{"compound": "SbP4O12", "space_group": "No. 15", "method": "r²SCAN", "formation energy [eV atom⁻¹]": -2.00}
{"compound": "BaCo4As12", "space_group": "No. 204", "method": "r²SCAN", "net magnetization [μB/atom]": 0.12}
{"compound": "C16H24MnN6O10S4", "space_group": "No. 2", "method": "r2SCAN+rVV10", "me* [m_e]": 17.00}
{"compound": "In2AsSe", "space_group": "P4/mmm", "method": "r²SCAN", "mean atoms-in-molecules (AIM) basin volume for In [Å^3]": 19.8, "mean atoms-in-molecules (AIM) basin volume for As [Å^3]": 27.7, "mean atoms-in-molecules (AIM) basin volume for Se [Å^3]": 27.6}
{"compound": "Nb6VSn", "space_group": "No. 200", "method": "r²SCAN", "mean local plus induced spin moment per V atom [Bohr magnetons]": 0.68}
{"compound": "Ag2ZnIn2", "space_group": "No. 15", "method": "r²SCAN", "Ag-site Vzz [×10²¹ V/m²]": 4.58, "EFG asymmetry parameter η at the Ag site": 0.71, "Zn-site Vzz [×10²¹ V/m²]": -3.76, "EFG asymmetry parameter η at the Zn site": 0.39, "absolute value of eQV_zz/h at the zinc nucleus [MHz]": 11.1, "frequency of the uppermost Zn NQR line [MHz]": 3.23}
{"compound": "Ta2Co3Ni2", "space_group": "No. 12", "method": "r²SCAN", "Ta spin moment magnitude (with SOC) [Bohr magnetons]": 0.17, "total spin magnetization with SOC [μB per formula unit]": 2.87}
{"compound": "CsKNaSb", "space_group": "No. 164", "method": "r2SCAN+rVV10", "absolute value of eQV_zz/h at the potassium nucleus [MHz]": 0.922, "frequency of the uppermost K NQR line [MHz]": 0.461, "Na-site Vzz [×10²¹ V/m²]": 1.76, "EFG asymmetry parameter η at the Na site": 0.00, "absolute value of eQV_zz/h at the sodium nucleus [MHz]": 4.42, "frequency of the uppermost Na NQR line [MHz]": 2.21}
{"compound": "Li4Sc3PaS8", "space_group": "No. 166", "method": "r²SCAN", "resistivity × MFP, worst axis [×10⁻¹⁶ Ω m²]": 46.5}
{"compound": "OsF7", "space_group": "No. 2", "method": "r2SCAN+rVV10", "Os 5d orbital occupancy per atom": 4.5, "osmium 5d band centre (filled states only, valence band top at zero) [eV]": -6.83, "F 2p orbital occupancy per atom": 5.3, "fluorine 2p band centre (filled states only, valence band top at zero) [eV]": -3.84}
{"compound": "Pt5Zn", "space_group": "No. 12", "method": "r²SCAN", "NN Pt–Zn separation [angstrom]": 2.68, "shortest Pt–Pt bond length [angstrom]": 2.73}
{"compound": "C4H2Cl2N2", "space_group": "No. 14", "method": "r2SCAN+rVV10", "me* [m_e]": 5.90}
{"compound": "CaAg8Te6", "space_group": "No. 148", "method": "r2SCAN+rVV10", "mean atoms-in-molecules (AIM) basin volume for Ag [Å^3]": 19.7, "mean atoms-in-molecules (AIM) basin volume for Ca [Å^3]": 14.0, "mean atoms-in-molecules (AIM) basin volume for Te [Å^3]": 34.6}
{"compound": "AuAlS2", "space_group": "No. 13", "method": "r²SCAN", "me* [m_e]": 0.30}
{"compound": "SrV2As2", "space_group": "No. 139", "method": "r²SCAN", "avg. Im ε_inter for λ from 800 to 2500 nm": 13}
{"compound": "Mn3C2", "space_group": "No. 167", "method": "r²SCAN", "imaginary part of the dielectric constant due to interband transitions at 3 eV": 14, "imaginary part of the dielectric constant due to interband transitions at 5 eV": 12}